At the GW (G0W0@PBEsol) level, Ca2TiGeO6 in I4/m, #87 shows a calculated smallest direct gap of 5.110 eV and a median energy of the optical transitions of 10.09 eV.